With r²SCAN, we obtain for CaEu<sub>4</sub>F<sub>10</sub> in Immm a spacing between the uppermost valence band and the next one of like spin of 0.00 eV.

With r2SCAN+U, we obtain for K<sub>2</sub>NiO<sub>2</sub> in I4/mmm a spacing between the uppermost valence band and the next one of like spin of 0.03 eV.

With r²SCAN, we obtain for Gd<sub>6</sub>MoO<sub>12</sub> in R-3 a spacing between the uppermost valence band and the next one of like spin of 0.00 eV.

With r2SCAN+U+rVV10, we obtain for TlMn<sub>2</sub>Br<sub>6</sub> in P-31m a spacing between the uppermost valence band and the next one of like spin of 0.18 eV.

With r²SCAN, we obtain for Na<sub>4</sub>U<sub>3</sub>MoN<sub>8</sub> in R-3m a spacing between the uppermost valence band and the next one of like spin of 0.01 eV.

Calculations on FePtCl<sub>6</sub>·6H<sub>2</sub>O in P-1 with r2SCAN+U+rVV10 yield a spacing between the uppermost valence band and the next one of like spin of 1.88 eV and a separation of the valence-band edges of the two spin channels of 1.50 eV.

With r2SCAN+U, we obtain for Ti<sub>2</sub>O<sub>3</sub> in Cm a spacing between the uppermost valence band and the next one of like spin of 0.07 eV.

Calculations on CaRuO3 in R-3 with r²SCAN yield a spacing between the uppermost valence band and the next one of like spin of 0.69 eV.

With r2SCAN+U, we obtain for CaCo<sub>3</sub>O(PO<sub>4</sub>)<sub>3</sub> in P2<sub>1</sub>/m a spacing between the uppermost valence band and the next one of like spin of 0.00 eV.

With r2SCAN+U, we obtain for KBeCrO<sub>3</sub> in P2<sub>1</sub>/m a spacing between the uppermost valence band and the next one of like spin of 0.01 eV.

Calculations on NaMnF3 in R3c with r2SCAN+U yield a spacing between the uppermost valence band and the next one of like spin of 0.00 eV.

Calculations on RbMnBr<sub>3</sub> in P6<sub>3</sub>/mmc with r2SCAN+U+rVV10 yield a spacing between the uppermost valence band and the next one of like spin of 0.00 eV.

Calculations on Sc<sub>2</sub>PaMoO<sub>8</sub> in Cmmm with r²SCAN yield a spacing between the uppermost valence band and the next one of like spin of 1.71 eV.

With r²SCAN, we obtain for Tl<sub>2</sub>OsCl<sub>2</sub>F<sub>4</sub> in C2/m a spacing between the uppermost valence band and the next one of like spin of 0.09 eV.

Calculations on Sr2MnGaS5 in P1 with r²SCAN yield a spacing between the uppermost valence band and the next one of like spin of 0.01 eV.

With r²SCAN, we obtain for AgPtTeO<sub>6</sub> in C2/c a spacing between the uppermost valence band and the next one of like spin of 0.14 eV.

Calculations on Cs3CoF5 in I4/mcm with r2SCAN+U yield a spacing between the uppermost valence band and the next one of like spin of 0.00 eV and a separation of the valence-band edges of the two spin channels of 1.00 eV.

With r2SCAN+rVV10, we obtain for RbLiNpCl<sub>6</sub> in P-31c a spacing between the uppermost valence band and the next one of like spin of 0.00 eV and a separation of the valence-band edges of the two spin channels of 1.17 eV.

Calculations on Sr<sub>2</sub>FeGaO<sub>5</sub> in Cmc2<sub>1</sub> with r2SCAN+U yield a spacing between the uppermost valence band and the next one of like spin of 0.00 eV.

With r²SCAN, we obtain for Cu<sub>2</sub>Te<sub>2</sub>O<sub>5</sub>Cl<sub>2</sub> in P-4 a spacing between the uppermost valence band and the next one of like spin of 0.00 eV.

With r2SCAN+rVV10, we obtain for C28H46Mn in P-1 a spacing between the uppermost valence band and the next one of like spin of 0.58 eV and a separation of the valence-band edges of the two spin channels of 0.71 eV.

With r²SCAN, we obtain for Rb<sub>2</sub>LiRuF<sub>6</sub> in Fm-3m a spacing between the uppermost valence band and the next one of like spin of 0.00 eV.

With r2SCAN+rVV10, we obtain for NaAg<sub>2</sub>TcF<sub>8</sub> in P2/m a spacing between the uppermost valence band and the next one of like spin of 0.31 eV.

Calculations on BiSc<sub>2</sub>RuO<sub>8</sub> in Cmmm with r²SCAN yield a spacing between the uppermost valence band and the next one of like spin of 0.04 eV.

Calculations on Ca<sub>2</sub>MoO<sub>4</sub> in Pbca with r2SCAN+U yield a spacing between the uppermost valence band and the next one of like spin of 0.00 eV.

Calculations on Ca<sub>2</sub>MgMn<sub>2</sub>O<sub>8</sub>·2H<sub>2</sub>O in P-1 with r2SCAN+U yield a spacing between the uppermost valence band and the next one of like spin of 0.01 eV.

With r2SCAN+rVV10, we obtain for NiPSe<sub>3</sub> in R-3 a spacing between the uppermost valence band and the next one of like spin of 0.01 eV.

Calculations on Rb3K3CoF8 in R-3m with r2SCAN+U yield a spacing between the uppermost valence band and the next one of like spin of 0.00 eV and a separation of the valence-band edges of the two spin channels of 0.90 eV.

Calculations on SrCu(SO<sub>4</sub>)<sub>2</sub> in P-1 with r²SCAN yield a spacing between the uppermost valence band and the next one of like spin of 0.43 eV.

With r2SCAN+U, we obtain for AgMnPO<sub>4</sub> in P-1 a spacing between the uppermost valence band and the next one of like spin of 0.01 eV.

Calculations on C7H15B10CoS2 in P-1 with r2SCAN+rVV10 yield a spacing between the uppermost valence band and the next one of like spin of 0.26 eV and a separation of the valence-band edges of the two spin channels of 0.02 eV.

With r²SCAN, we obtain for K<sub>3</sub>PdSc<sub>2</sub>O<sub>6</sub> in C2/m a spacing between the uppermost valence band and the next one of like spin of 0.75 eV.